First-principles data

Within SevenNet-0 (machine-learned potential), PbS₂ (Pnnm, #58) is found to have an average volume per atom of 28.9 A^3/atom.